First-principles data

| formula | space group | case | functional | theoretical band gap [eV] |
|---|---|---|---|---|
| Sc<sub>2</sub>CoSiGe | #12 | - | SG4 | 0.00 |
| Cu<sub>2</sub>InGaS<sub>4</sub> | #121 | pressurized to 4.5 GPa | hybrid DFT (HSE06) | 1.70 |